{"formula": "trigonal PdTiTe4", "sg": "#164", "case": "Zr-for-Ti substitution, substituted fraction x = 1/4", "xc": "vdW-DF2", "remark": "doubtful: it includes the strain energy of another functional's geometry", "substitution energy [eV]": -0.7}
{"formula": "cubic Pd3Te4", "sg": "#227", "case": "S-for-Te substitution, S doping level: 12.5%", "xc": "HSE12s", "density of states within about 0.4 eV of the Fermi level [states/eV per atom]": 0.427}
{"formula": "rhombohedral RhIr2Sc4", "sg": "#166", "case": "(10-11) surface plane, 7.6 Å slab", "xc": "r2SCAN", "surface energy [J/m²]": 1.8}
{"formula": "rhombohedral GaAuPd2Sc4", "sg": "#166", "case": "(10-10) surface plane, 5.4 Å slab", "xc": "PBEsol", "density of states within about 0.2 eV of the Fermi level [states/eV per atom]": 0.829}
{"formula": "orthorhombic MgSrGe", "sg": "#62", "case": "(001) surface plane, 16.9 Å slab", "xc": "HSE06", "surface energy [J/m²]": 0.8}
{"formula": "monoclinic Pd5Ti2", "sg": "#15", "case": "(001) surface plane, 7.1 Å slab", "xc": "HSE06", "density of states within about 0.2 eV of the Fermi level [states/eV per atom]": 0.489}
{"formula": "monoclinic Pd6PtMo2", "sg": "#12", "case": "(001) surface plane, 11.6 Å slab", "xc": "r2SCAN", "mean distance to the nearest neighbour [Å]": 2.613, "distance between the film's outermost nuclei [Å]": 10.07, "shortest distance between two atoms [Å]": 2.541}
{"formula": "tetragonal NiPdCo3Fe5", "sg": "#99", "case": "(110) surface plane, 5.7 Å slab", "xc": "r2SCAN", "magnetic moment [μB per atom]": 2.2}
{"formula": "orthorhombic Pt2PdTi3Ge2Si", "sg": "#38", "xc": "PET-OMat-S (machine-learned potential)", "transverse speed of sound in a polycrystal [km/s]": 2.531, "elastic Debye temperature [K]": 338.6}
{"formula": "orthorhombic C2N2H5Cl", "sg": "#36", "case": "sheet, 3L", "xc": "HSE06+D3", "electron effective mass [electron masses]": 2.96}
{"formula": "monoclinic GeBi4S7", "sg": "#8", "case": "neutral interstitial S, 36-atom supercell, referenced to the pure elements", "xc": "rVV10", "formation energy [eV]": 0.8}
{"formula": "tetragonal BaO2", "sg": "#139", "measured": "a = 3.79 Å (C11)", "xc": "PBEsol", "lattice constant a [Å]": 3.774}
{"formula": "monoclinic FeAg2GeSe4", "sg": "#6", "case": "Sb-for-Ge substitution, substituted fraction x = 1/4", "xc": "HSE12", "calculated widest gap near the Fermi level [eV]": 0.643, "calculated gap between filled and empty levels [eV]": 0.643, "net spin moment of the cell [μB]": 1, "largest spin moment on one atom [μB]": 3.647}
{"formula": "Pb4CdS5", "sg": "I4/m", "xc": "PBEsol", "lowest optical phonon at the zone centre (negative if imaginary) [cm⁻¹]": -37.62}
{"formula": "ScZr5Ru4", "sg": "P4/mmm", "xc": "r2SCAN+rVV10", "volume [Å³ per atom]": 18}
{"formula": "triclinic SnGe3O4", "sg": "#1", "xc": "rev-vdW-DF2", "energy of mixing from GeO and SnO in the Pca21 structure [meV/atom]": -7.985}
{"formula": "Ca2Y4AlGaO2", "sg": "I4/mmm", "xc": "PBEsol", "formation energy [eV per atom]": -1.4}
{"formula": "rhombohedral Al2IrLa", "sg": "#160", "case": "(11-20) surface plane, 4.4 Å slab", "xc": "PBEsol", "surface energy [J/m²]": 1.4}
{"formula": "orthorhombic NaCN4H3O", "sg": "#51", "case": "sheet, 2L", "xc": "HSE06+D3", "remark": "doubtful", "hole mass (harmonic mean over directions) [m_e]": 1.989}
{"formula": "rhombohedral SbInSeTe2", "sg": "#160", "case": "sheet, number of layers: 1", "xc": "r2SCAN+D3(BJ)", "calculated smallest direct gap [eV]": 0.943}
{"formula": "monoclinic TlHClBr", "sg": "#8", "xc": "PBEsol", "calculated widest gap near the Fermi level [eV]": 3.352, "calculated gap between filled and empty levels [eV]": 3.352}
{"formula": "orthorhombic Pd3Ti2", "sg": "#63", "case": "(110) surface plane, 4.4 Å slab", "xc": "HSE06", "calculated band gap [eV]": 0.0}
{"formula": "Zr5NO2", "case": "(110) film, ≈10-Å-thick layer with the outermost O substituted by C, indices in the ordered crystal's lattice basis", "xc": "PBEsol", "work function [eV]": 3.3}
{"formula": "orthorhombic Sn5Sr3", "sg": "#63", "xc": "SevenNet-0 (machine-learned potential)", "formation energy [eV per atom]": -0.6}
{"formula": "trigonal BeBaPH", "sg": "#156", "xc": "PBEsol", "elastic constant C13 [GPa]": 37.04, "elastic constant C33 [GPa]": 108.8, "elastic constant C44 [GPa]": 55.36, "Poisson's ratio (Hill average)": 0.200, "longitudinal speed of sound in a polycrystal [km/s]": 5.381, "transverse speed of sound in a polycrystal [km/s]": 3.296}
{"formula": "trigonal SnTiSe4", "sg": "#164", "case": "Ta-for-Ti substitution, substituted fraction x = 1/6", "xc": "HSE06+D3(BJ)", "substitution energy [eV]": 1.4}
{"formula": "Ni4ZnAl3", "sg": "P4/mmm", "case": "Cd substituting for Al (site 1 of 2), 1 in 12", "xc": "vdW-DF3-opt2", "density of states within about 0.4 eV of the Fermi level [states/eV per atom]": 0.485}
{"formula": "tetragonal IrNbSr", "sg": "#129", "case": "(100) surface plane, 9.1 Å slab", "xc": "r2SCAN", "mean distance to the nearest neighbour [Å]": 2.780, "distance between the film's outermost nuclei [Å]": 7.178, "shortest distance between two atoms [Å]": 2.412}
{"formula": "monoclinic RuCa2Si2", "sg": "#12", "case": "(010) surface plane, 6.4 Å slab", "xc": "HSE06", "work function [eV]": 3.7}
{"formula": "monoclinic Pd2US4", "sg": "#15", "xc": "HSE06", "remark": "doubtful", "calculated widest gap near the Fermi level [eV]": 1.538}
{"formula": "monoclinic Ir4Zr4Si3Ge", "sg": "#6", "xc": "PBEsol", "longitudinal speed of sound in a polycrystal [km/s]": 5.715, "transverse speed of sound in a polycrystal [km/s]": 3.187, "elastic Debye temperature [K]": 419.6}
{"formula": "monoclinic Sc4CNSe2", "sg": "#10", "case": "Ti-for-Sc substitution (next to 2 C and 1 N), substituted fraction x = 1/16", "xc": "PBEsol", "density of states within about 0.4 eV of the Fermi level [states/eV per atom]": 0.305}